| Formula | System | Theory | Remark | ¹³C Fermi contact term a [MHz] | Anisotropic ¹³C HFC A_aniso (A∥ = A_iso + 2A_aniso) [MHz] | Voronoi spin population of the atom [electrons] | N_s↑ − N_s↓ in the atom's PAW sphere [electrons] | Spin-up minus spin-down p occupation in the atom's PAW sphere [electrons] |
|---|---|---|---|---|---|---|---|---|
| 4H-SiC | Ge_Si-H_i associate, 4H polytype, charge 0, spin 1/2, on the quasi-cubic site of Si, about Cs symmetry, nucleus: C with 4 Si at 1.89 to 1.91 Å and 1 H at 2.09 Å, 2.09 Å from the atom with the most spin | HSE06 hybrid DFT | this charge is never the stable one | 19.2 | 4.72 | 0.042 | 0.003 | 0.021 |